amorphous Si$_{3}$N$_{4}$ surface with 4.3 NH$_{2}$ nm⁻² and 4.3 NH nm⁻², (cyclopentadienyl)tris(dimethylamido)hafnium adsorbed, 1.16 nm² periodic slab model
functional: r2SCAN+rVV10
remark: a lower, reacted state exists; one patch of a glass that a learned potential made; the slab has a lower form
adsorption-induced change in cell dipole moment, positive with the positive end outward: 0.01 e Å
ZPVE contribution to the adsorption energy: 0.05 eV

a-HfO$_{2}$ (6.7 OH/nm²), H2O adsorbed on a full inhibitor layer of hexafluoroacetylacetone (enol) (bound by Hhfac + OH* → C5HO2F6* + H2O; 2.5 per nm²), 1.19 nm² periodic slab model
functional: r2SCAN+rVV10
remark: one patch of a glass that a learned potential made
adsorption-induced change in cell dipole moment, positive with the positive end outward: 0.14 e Å
ZPVE contribution to the adsorption energy: 0.12 eV

bare TiN(100), WOCl4 adsorbed, 1.16 nm² cell
functional: r2SCAN+rVV10
adsorption-induced change in cell dipole moment, positive with the positive end outward: -1.35 e Å
adsorption-induced work function change: 2.06 eV
ZPVE contribution to the adsorption energy: 0.03 eV
harmonic adsorption entropy at 250 °C and 1 bar: -205 J/(mol K)

amorphous SiO2 with 4.1 OH per nm², bis(cyclopentadienyl)ruthenium adsorbed, 1.45 nm² cell
functional: r2SCAN+rVV10
remark: one patch of a glass that a learned potential made; the slab has a lower form
adsorption-induced change in cell dipole moment, positive with the positive end outward: 0.25 e Å
ZPVE contribution to the adsorption energy: 0.05 eV
harmonic adsorption entropy at 250 °C and 1 bar: -166 J/(mol K)

clean tungsten (110) surface, 1-hexyne adsorbed, 1.13 nm² periodic slab model
functional: r2SCAN+rVV10
adsorption-induced change in cell dipole moment, positive with the positive end outward: 0.53 e Å
adsorption-induced work function change: -0.86 eV
ZPVE contribution to the adsorption energy: -0.01 eV
harmonic adsorption entropy at 250 °C and 1 bar: -213 J/(mol K)

clean copper (111) surface, NH3 adsorbed on a full inhibitor layer of acetylacetone (enol) (bound by Hacac → C5H7O2* + ½ H2; 2.7 per nm²), 1.48 nm² periodic slab model
functional: r2SCAN+rVV10
remark: includes a rearrangement of the surface
adsorption-induced change in cell dipole moment, positive with the positive end outward: 0.07 e Å
adsorption-induced work function change: -0.09 eV
ZPVE contribution to the adsorption energy: 0.14 eV
harmonic adsorption entropy at 250 °C and 1 bar: -155 J/(mol K)

H-terminated Si(110) (one H per top-layer Si atom), butanethiol adsorbed, 1.25 nm² periodic slab model
functional: r2SCAN+rVV10
adsorption-induced change in cell dipole moment, positive with the positive end outward: -0.02 e Å
ZPVE contribution to the adsorption energy: 0.01 eV
harmonic adsorption entropy at 250 °C and 1 bar: -160 J/(mol K)

pristine amorphous Al$_{2}$O$_{3}$, MoOCl4 adsorbed, 1.11 nm² periodic slab model
functional: r2SCAN+rVV10
remark: one patch of a glass that a learned potential made; the adsorbed molecule has a nearly broken bond
adsorption-induced change in cell dipole moment, positive with the positive end outward: -0.02 e Å
ZPVE contribution to the adsorption energy: 0.02 eV
harmonic adsorption entropy at 250 °C and 1 bar: -185 J/(mol K)

clean ruthenium (0001) surface, bis(acetylacetonato)dicarbonylruthenium adsorbed, 1.57 nm² periodic slab model
functional: r2SCAN+rVV10
remark: the adsorbed molecule has a nearly broken bond
adsorption-induced change in cell dipole moment, positive with the positive end outward: 0.97 e Å
adsorption-induced work function change: -1.14 eV
ZPVE contribution to the adsorption energy: -0.15 eV
harmonic adsorption entropy at 250 °C and 1 bar: -249 J/(mol K)

hydroxylated monoclinic ZrO2(-111), with 4.5 bridging OH per nm², butylphosphonic acid adsorbed, 1.33 nm² cell
functional: r2SCAN+rVV10
remark: includes a rearrangement of the surface
adsorption-induced change in cell dipole moment, positive with the positive end outward: 0.02 e Å
ZPVE contribution to the adsorption energy: 0.02 eV
harmonic adsorption entropy at 250 °C and 1 bar: -237 J/(mol K)

a-Ta$_{2}$O$_{5}$ (4.7 OH/nm²), H2 adsorbed on a full inhibitor layer of aniline (bound by aniline + OH* → C6H6N* + H2O; 3.9 per nm²), 1.27 nm² periodic slab model
functional: r2SCAN+rVV10
remark: one patch of a glass that a learned potential made; the slab has a lower form
adsorption-induced change in cell dipole moment, positive with the positive end outward: -0.01 e Å
ZPVE contribution to the adsorption energy: 0.09 eV
harmonic adsorption entropy at 250 °C and 1 bar: -95 J/(mol K)

clean molybdenum (110) surface, WF6 adsorbed, 1.12 nm² periodic slab model
functional: r2SCAN+rVV10
remark: the adsorbed molecule has a nearly broken bond
adsorption-induced change in cell dipole moment, positive with the positive end outward: -0.47 e Å
adsorption-induced work function change: 0.73 eV
ZPVE contribution to the adsorption energy: -0.03 eV
harmonic adsorption entropy at 250 °C and 1 bar: -166 J/(mol K)